With DD-RSH-CAM, we obtain for Zn on In's site in zinc-blende InP (F-43m) a distance from the Zn atom to its nearest neighbour, P (charge -1) of 2.42 Å and a displacement of the Zn atom from the lattice site (charge -1) of 0.02 Å.
Calculations on interstitial Zn in zinc-blende GaP (F-43m) with HSE (remark: the guest may have taken a host atom's site) yield a distance from the Zn atom to its nearest neighbour, P (charge 0) of 2.23 Å.
With r²SCAN, we obtain for Zn<sub>i</sub> in zinc-blende AlP (F-43m, No. 216) (remark: this charge state isn't settled) a distance from the Zn atom to its nearest neighbour, P (charge +1) of 2.41 Å and a distance from the Zn atom to its nearest neighbour, Al (charge 0) of 2.48 Å.